DFT results

When a thin (001)-oriented layer of tantalum monocarbide (≈11 Å thick, Ta → Zr substitution at the outermost Ta sites) is calculated with GGA-PBEsol, the density of states N(E) averaged over approximately E$_F$ ± 0.2 eV is 0.338 states/eV per atom.
We ran DFT-LDA on tetragonal YCuCoP$_2$ [I$\bar{4}$m2] and found that its density of states N(E) averaged over approximately E$_F$ ± 0.2 eV is 0.351 states/eV per atom.
When the cubic palladium diselenide (010) surface [Pa$\bar{3}$] (t$_{film}$ = 6.4 Å) is calculated with GGA-PBEsol, the density of states N(E) averaged over approximately E$_F$ ± 0.2 eV is 0.249 states/eV per atom.
When the orthorhombic CoNi$_2$Si$_6$ (100) surface [Immm] (t$_{film}$ = 3.8 Å) is calculated with r²SCAN (remark: doubtful), the density of states N(E) averaged over approximately E$_F$ ± 0.2 eV is 0.274 states/eV per atom.
When the tetragonal Ti$_2$CN (110) surface [P4/mmm] (t$_{film}$ = 6.4 Å) is calculated with GGA-PBE, the density of states N(E) averaged over approximately E$_F$ ± 0.2 eV is 0.313 states/eV per atom.
When the (100) surface of HfZrAu4 [C2/m] (17.4 Å film) is calculated with GGA-PBE, the density of states N(E) averaged over approximately E$_F$ ± 0.2 eV is 0.801 states/eV per atom.
When cubic NaPb$_3$ [Pm$\bar{3}$m] is calculated with r²SCAN, the density of states N(E) averaged over approximately E$_F$ ± 0.2 eV is 0.487 states/eV per atom.
We ran PBE+rVV10L on the monoclinic Pt$_4$GeSi (010) surface [C2/m] (t$_{film}$ = 8.0 Å) and found that its density of states N(E) averaged over approximately E$_F$ ± 0.2 eV is 0.529 states/eV per atom.
We ran r²SCAN+rVV10 on hexagonal Mg$_3$Au [P6$_3$/mmc] and found that its density of states N(E) averaged over approximately E$_F$ ± 0.2 eV is 0.291 states/eV per atom.
We ran GGA-PBEsol on the (0001) surface of alpha-Ti [P63/mmc] (4.6 Å film) and found that its density of states N(E) averaged over approximately E$_F$ ± 0.2 eV is 1.954 states/eV per atom.
We ran DFT-LDA on a thin (110)-oriented layer of NaYAgIn (≈8 Å thick, In → Zn substitution at the outermost In sites) and found that its density of states N(E) averaged over approximately E$_F$ ± 0.2 eV is 0.857 states/eV per atom.
When rhombohedral diindium tritelluride [R$\bar{3}$m] is calculated with GGA-PBEsol, the density of states N(E) averaged over approximately E$_F$ ± 0.2 eV is 0.278 states/eV per atom.
We ran GGA-PBE on the trigonal PtCdAl$_2$ (10$\bar{1}$0) surface [P$\bar{3}$m1] (t$_{film}$ = 3.6 Å) and found that its density of states N(E) averaged over approximately E$_F$ ± 0.2 eV is 0.595 states/eV per atom.
When the orthorhombic WMoGeSi$_3$ (010) surface [Amm2] (t$_{film}$ = 4.6 Å) is calculated with r²SCAN, the density of states N(E) averaged over approximately E$_F$ ± 0.2 eV is 0.605 states/eV per atom.
We ran optB88-vdW on TiNb2CN2 [Imm2] and found that its density of states N(E) averaged over approximately E$_F$ ± 0.2 eV is 0.349 states/eV per atom.
When monoclinic ReWS$_4$ [Pm] is calculated with PBE+D3(BJ), the density of states N(E) averaged over approximately E$_F$ ± 0.2 eV is 0.450 states/eV per atom.